Computed values

* CdCuMgS<sub>4</sub>Tl (space group #82): r2SCAN+rVV10 shear modulus 20 GPa, Young's modulus 54 GPa
* C<sub>8</sub>KNb<sub>12</sub>Se<sub>8</sub> (space group #194): r²SCAN magnetic moment 0.0 μB/atom
* Mg4B6O13 (space group I-43m): r²SCAN electron effective mass 0.63 m_e
* O<sub>3</sub>SbTl(0001) slab (space group #182): r2SCAN+rVV10 ionization potential 5.6 eV
* Ag<sub>2</sub>Al<sub>2</sub>AuGa<sub>4</sub>Li<sub>3</sub>O<sub>12</sub> (space group #12): r²SCAN shear modulus 67 GPa, Young's modulus 176 GPa
* magnesium gallate (MgGa<sub>2</sub>O<sub>4</sub>) (space group #164): r2SCAN+rVV10 formation energy -2.3 eV/atom
* Ti5CuAl4 (space group P4/m), no spin: r²SCAN formation energy -0.4 eV/atom
* Mg7MnScGa8Al7O32 (space group P1): r²SCAN bulk modulus 201 GPa
* AlCuNb<sub>2</sub>Zn<sub>2</sub> (space group #63): r²SCAN shear modulus 99 GPa, Young's modulus 248 GPa
* HfHo<sub>2</sub>Os<sub>4</sub>Re<sub>4</sub>Sc(10-11) slab (space group #156): r²SCAN surface energy 2.6 J/m2
* Ca<sub>2</sub>Ga<sub>4</sub>Pd<sub>5</sub> (space group #69): r²SCAN density 7.15 g/cm³, energy above competing phases 46 meV/atom, cohesive energy 4.03 eV/atom, states at Fermi level 0.39 per eV per atom
* Pt2MoP7F24 (space group R3m), (11-20) surface: r2SCAN+rVV10 surface energy 0.1 J/m2
* B<sub>8</sub>CoFe<sub>3</sub>(110) slab (space group #6): r²SCAN surface energy 2.3 J/m2
* S<sub>3</sub>Sr<sub>5</sub>Te<sub>2</sub> (space group #166): HSE calculated least direct gap 2.83 eV, calculated band gap with spin-orbit coupling 1.75 eV
* Ta35MoN18 (space group Cm), dilute Mo solute: r²SCAN heat of solution of the dopant 0.69 eV, heat of solution of the dopant at saturation 0.77 eV, change of volume by one atom of the dopant -1.6 Å³, binding energy of the dopant with a vacancy 0.41 eV
* Na<sub>2</sub>S<sub>6</sub>Ta<sub>2</sub>W (space group #36): r²SCAN magnetic moment 0.0 μB/atom